1. TaMoCN [Pmm2, #25]: DFT-r2SCAN calculated band gap 0.0 eV
2. KY<sub>2</sub>Zr<sub>3</sub>N<sub>6</sub> [P-3m1, #164]: r²SCAN+rVV10 calculated band gap 0.0 eV
3. Cs<sub>2</sub>PbS<sub>3</sub> [C2/m, #12]: HSE06 with spin-orbit coupling calculated band gap 2.5 eV
4. ScAl [I-4]: DFT-r2SCAN calculated band gap 0.0 eV